Calculated properties

| Compound | Case | Functional | Remark | Mean optical permittivity |
|---|---|---|---|---|
| monoclinic P21/c ZrO2 with 3.12% cation-site Co doping and 1.56% of O sites vacant for charge compensation | stress-free, one quasi-random Zr31CoO63 cell | r²SCAN | not checked against measurements | 4.84 |
| tetragonal (P42/nmc) ZrO2 with Ca on 6.25% of the cation sites and W on 6.25% of the cation sites | stress-free, one quasi-random Zr28Ca2W2O64 cell | HSE06 | not checked against measurements; the tetragonal cell is distorted, and is tetragonal only on average | 4.66 |
| t-Hf0.5Zr0.5O2 (space group P42/nmc) with uncompensated vacancies on 1.56% of the O sublattice | clamped to the polar phase's (111) plane at 0% biaxial strain, in its own lowest orientation, one quasi-random Hf16Zr16O63 cell | r²SCAN | not checked against measurements | 5.08 |
| tetragonal (P42/nmc) HfO2 with La on 3.12% of the cation sites and Ta on 3.12% of the cation sites | stress-free, one quasi-random Hf30LaTaO64 cell | PBEsol | not checked against measurements; the tetragonal cell is distorted, and is tetragonal only on average | 5.18 |
| lutetium-doped tetragonal Hf0.5Zr0.5O2 (space group P42/nmc) with Lu on 12.5% of its cation sites and compensating vacancies on 3.12% of its O sites | stress-free, one quasi-random Hf14Zr14Lu4O62 cell | r²SCAN | not checked against measurements | 4.79 |
| monoclinic P21/c Hf0.5Zr0.5O2 with 6.25% cation-site Mg doping and 3.12% of O sites vacant for charge compensation | stress-free, one quasi-random Hf15Zr15Mg2O62 cell | PBEsol | not checked against measurements | 4.96 |
| aluminum-doped tetragonal HfO2 (space group P42/nmc) with Al on 12.5% of its cation sites and compensating vacancies on 3.12% of its O sites | clamped to the polar phase's (001) plane at -2% biaxial strain, in its own lowest orientation, one quasi-random Hf28Al4O62 cell | PBEsol | not checked against measurements; the tetragonal cell is distorted, and is tetragonal only on average | 4.85 |
| tetragonal (P42/nmc) HfO2 with Zr on 50% of the cation sites | stress-free, one quasi-random Hf16Zr16O64 cell | PBEsol | not checked against measurements | 5.39 |
| polar orthorhombic ZrO2 (space group 29) with cation-site Bi at 6.25% and compensating O vacancies on 1.56% of the O sublattice | stress-free, one quasi-random Zr30Bi2O63 cell | LDA | not checked against measurements | 5.61 |
| monoclinic (P21/c) ZrO2 with Se on 6.25% of the anion sites | stress-free, Zr32O60Se4 cell | r2SCAN+rVV10 | not checked against measurements | 5.61 |
| Ce-doped tetragonal ZrO2 (P42/nmc) with 12.5% of the cation sites substituted | clamped to the polar phase's (111) plane at 0% biaxial strain, in its own lowest orientation, one quasi-random Zr28Ce4O64 cell | LDA | not checked against measurements | 5.90 |
| tetragonal (P42/nmc) HfO2 with Ca on 3.12% of the cation sites and compensating vacancies on 1.56% of the O sites | clamped to the polar phase's (111) plane at +1% biaxial strain, in its own lowest orientation, one quasi-random Hf31CaO63 cell | r2SCAN+rVV10 | not checked against measurements; the tetragonal cell is distorted, and is tetragonal only on average | 4.67 |
| monoclinic ZrO2, space group P21/c, with Ti substituted on 9.38% of the cation sublattice | stress-free, one quasi-random Zr29Ti3O64 cell | r2SCAN+rVV10 | not checked against measurements | 5.05 |
| erbium-doped tetragonal Hf0.5Zr0.5O2 (space group P42/nmc) with Er on 12.5% of its cation sites and compensating vacancies on 3.12% of its O sites | stress-free, one quasi-random Hf14Zr14Er4O62 cell | HSE06 | not checked against measurements; the tetragonal cell is distorted, and is tetragonal only on average | 4.48 |
| polar orthorhombic (Pca21) Hf0.5Zr0.5O2 with Al on 3.12% of the cation sites, Y on 3.12% of the cation sites and compensating vacancies on 1.56% of the O sites | stress-free, one quasi-random Hf15Zr15AlYO63 cell | r²SCAN | not checked against measurements | 4.76 |
| Ce-doped tetragonal HfO2 (P42/nmc) with 37.5% of the cation sites substituted | stress-free, one quasi-random Hf20Ce12O64 cell | r2SCAN+rVV10 | not checked against measurements; the tetragonal cell is distorted, and is tetragonal only on average | 5.60 |